{"compound": "AsTe", "space_group": "C2", "method": "r2SCAN+rVV10", "formation energy [eV/atom]": 0.09}
{"compound": "K2HgPaI6", "space_group": "R3, No. 146", "method": "r2SCAN+rVV10", "formation energy [eV/atom]": -1.19}
{"compound": "La2Cu2AsO2Te", "space_group": "P4mm, No. 99", "method": "r²SCAN", "formation energy [eV/atom]": -2.01}
{"compound": "Sr3Ag7Ga2", "space_group": "R-3m, No. 166", "method": "r²SCAN", "formation energy [eV/atom]": -0.22}
{"compound": "VNiCuZn", "space_group": "P4mm, No. 99", "method": "r²SCAN", "formation energy [eV/atom]": -0.11}
{"compound": "Ti2NbTe", "space_group": "P4/mmm, No. 123", "method": "r²SCAN", "formation energy [eV/atom]": -0.38}
{"compound": "CsNpO2(CO3)", "space_group": "P6_3/mmc, No. 194", "method": "r2SCAN+U", "formation energy [eV/atom]": -2.56}
{"compound": "Ag3AuZn6", "space_group": "P21/m", "method": "r²SCAN", "formation energy [eV/atom]": -0.07}